Calculated properties

Compound; Symmetry; Method; Result
Sc2Ni3Si; P63/mmc; GGA-PBE; magnetic moment 0.0 μB per atom
CuCo4GaSe6; C222, No. 21; r2SCAN meta-GGA; formation energy -0.4 eV per atom
S2OCl6; P1, No. 1; r2SCAN+D4; volume 29 Å³ per atom
Co2NiP; I-4, No. 82; r2SCAN meta-GGA; volume 11 Å³ per atom